According to PBEsol, MgCrF5 (space group C2/c) (on the lattice of MnCrF5) has a net magnetic moment of 0.4 μB per atom.